Calculated properties

OH⁻-induced splitting of SiF3-Ge(GeH3)3 (SiGe model cluster) at its Si–Ge bond under aqueous conditions, 3 added explicit waters, c(etchant) = 1 mol/L, along the associative path; ωB97M-V/SMD//B3LYP-D4 (remark: this method missed its lab check); electronic energy ΔE of the first intermediate (an adduct) with the separated reactants as zero: -149.2 kJ/mol; electronic energy change from the isolated reactants to transition state 2 (Si-Ge bond dissociation): -115.6 kJ/mol; electronic energy change from the isolated reactants to the second intermediate (bond cleaved, center bearing a new group): -124.3 kJ/mol; electronic energy of TS3 (Si–O bond formation) relative to separated reactants: -117.7 kJ/mol; third-intermediate electronic energy relative to separated reactants, after bond scission with a new group on the centre: -140.2 kJ/mol; ΔE_el(TS4, H transfer) vs. separated reactants: -129.4 kJ/mol
OH⁻-induced rupture of the Si–Si bond in the model SiGe cluster SiF3-Si(SiH3)(GeH3)2 in water, 3 added explicit waters, c(etchant) = 1 mol/L, along the associative path; ωB97M-V/SMD//B3LYP-D4 (remark: this method missed its lab check); electronic energy ΔE of the first intermediate (an adduct) with the separated reactants as zero: -152.1 kJ/mol; electronic energy of TS2 (Si–Si bond cleavage) relative to separated reactants: -102.4 kJ/mol; electronic energy change from the isolated reactants to the second intermediate (bond cleaved, center bearing a new group): -114.4 kJ/mol; third-step (H transfer) transition-state electronic energy relative to the reactants at infinite separation: -104.3 kJ/mol; third-intermediate electronic energy relative to separated reactants, after bond scission with a new group on the centre: -100.2 kJ/mol; ΔE_el(TS4, H transfer) vs. separated reactants: -89.7 kJ/mol